HSE06 predicts that H on N's site in GaAl7N8 in Cm (an ordered alloy, on the 4b site with 3 Al + 1 Ga neighbours at a mean 1.90 Å) has a dNN(H–Al) at q = -2 of 1.75 angstrom and a H off-site displacement, q = -2 of 1.20 angstrom. DD-RSH-CAM gives a H_N center in w-aluminum nitride a dNN(H–Al) at q = +2 of 2.05 angstrom, a H off-site displacement, q = +2 of 0.14 angstrom, a dNN(H–Al) at q = 0 of 1.64 angstrom, a H off-site displacement, q = 0 of 1.75 angstrom, a dNN(H–Al) at q = -1 of 1.70 angstrom and a H off-site displacement, q = -1 of 1.37 angstrom. HSE06 gives a H_As center in cubic aluminum arsenide a dNN(H–Al) at q = +2 of 1.93 angstrom, a H off-site displacement, q = +2 of 0.93 angstrom, a dNN(H–Al) at q = 0 of 1.68 angstrom, a H off-site displacement, q = 0 of 1.36 angstrom, a dNN(H–Al) at q = -1 of 1.77 angstrom and a H off-site displacement, q = -1 of 1.26 angstrom. HSE06 predicts that a H_N center in Al7BN8 in Cm (ordered alloy, substitution at a 2a site surrounded by 1 boron and 3 aluminum atoms, on average 1.83 Å away) has a dNN(H–Al) at q = +2 of 1.92 angstrom, a H off-site displacement, q = +2 of 0.50 angstrom, a dNN(H–B) at q = 0 of 1.20 angstrom, a H off-site displacement, q = 0 of 0.73 angstrom, a dNN(H–B) at q = -1 of 1.21 angstrom and a H off-site displacement, q = -1 of 0.74 angstrom.